First-principles data

Compound & Case & Theory & Remark & Result \\
\hline
adsorbate-free Ta(110) & surface Ta atom (bonded to 10 Ta, and to F of the adsorbate; 0.1 Å above the adsorbate-free surface's top heavy atom; one of 2 alike) beside reacted HF (split into F (on Ta) and H (on Ta)), at a coverage of 0.81/nm² & PBEsol ΔSCF on r2SCAN+rVV10 geometries & its lab check passed, but had no case like this; other products may be lower & BE(Ta 4f7/2) relative to the Fermi edge with single-line experimental calibration 22.20 eV; binding energy offset of the tantalum 4f7/2 photoemission peak from the substrate's own peak 0.63 eV \\
β-Si3N4 (0001) with surface densities of 6.0 nm⁻² for NH2 and 6.0 nm⁻² for NH & Ta atom (in a molecule with no bond to the surface; bonded to 4 N) of intact adsorbed Ta(NtBu)(NEt2)3, at a coverage of 0.67/nm² & r2SCAN ΔSCF on r2SCAN+rVV10 geometries & its lab check passed, but had no case like this; its calibration, in a metal, may not carry over; less sure for a transition metal in a compound & EB(Ta 4f7/2) (adsorbate-free surface E_vac = 0, calibrated to one experimental line) 28.27 eV \\
hydroxylated monoclinic ZrO2(-111) surface (4.5 bridging OH/nm²) & Ta atom (bonded to 5 Cl, and to O of the surface) of intact adsorbed TaCl5, at a coverage of 0.75/nm² & HSE06 ΔSCF on r2SCAN+rVV10 geometries & its lab check passed, but had no case like this; its calibration, in a metal, may not carry over; a bond of the surface opens; less sure for a transition metal in a compound & EB(Ta 4f7/2) (adsorbate-free surface E_vac = 0, calibrated to one experimental line) 31.33 eV \\
structurally distorted (100)-oriented cubic TaN with a bare surface & surface Ta atom (bonded to 5 N, and to Cl of the adsorbate; 0.6 Å below the adsorbate-free surface's top heavy atom; one of 4 alike) beside reacted SnCl4 (split into Cl2Sn (on Ta) and 2 × Cl (on Ta)), at a coverage of 0.65/nm² & PBEsol ΔSCF on r2SCAN+rVV10 geometries & its lab check passed, but had no case like this; the thin slab distorts; the surface is metastable, as it has a lower form; the slab is probably too thin, so it may be 0.4 eV off; its calibration, in a metal, may not carry over; other products may be lower & BE(Ta 4f7/2) relative to the Fermi edge with single-line experimental calibration 23.86 eV \\
(111) face of TiN with NH filling all positions of the missing next nitrogen layer & Ta atom (in C8H24N4Ta; bonded to 4 N, and to N of the surface) of the adsorbed product of the step N-H* + Ta(NMe2)5 → N-Ta(NMe2)4* + HNMe2, at a coverage of 1.08/nm² & RPBE ΔSCF on r2SCAN+rVV10 geometries & its lab check passed, but had no case like this; an idealized termination; its calibration, in a metal, may not carry over; the product may have lower forms; less sure for a transition metal in a compound & BE(Ta 4f7/2) relative to the Fermi edge with single-line experimental calibration 24.60 eV \\
hydroxylated α-Al2O3(0001) surface with 15.3 bridging OH groups per nm² & Ta atom (in Cl3Ta; bonded to 3 Cl, and to 3 O of the surface) of the adsorbed product of the step O-H* + O-TaCl4* → (O)2TaCl3* + HCl (earlier: TaCl5 binds at O-H and loses Cl as HCl), at a coverage of 0.73/nm² & r2SCAN ΔSCF on r2SCAN+rVV10 geometries & its lab check passed, but had no case like this; its calibration, in a metal, may not carry over; the product may have lower forms; less sure for a transition metal in a compound & EB(Ta 4f7/2) (adsorbate-free surface E_vac = 0, calibrated to one experimental line) 30.62 eV \\
bare, unpassivated (001) surface of the monoclinic polymorph of HfO2 & Ta atom (in Cl4Ta; bonded to 4 Cl, and to 2 O of the surface) of reacted TaCl5 (split into Cl4Ta (on Hf and O) and Cl (on Hf)), at a coverage of 0.95/nm² & HSE06 ΔSCF on r2SCAN+rVV10 geometries & its lab check passed, but had no case like this; the surface is metastable, as it has a lower form; its calibration, in a metal, may not carry over; other products may be lower; less sure for a transition metal in a compound & EB(Ta 4f7/2) (adsorbate-free surface E_vac = 0, calibrated to one experimental line) 32.37 eV \\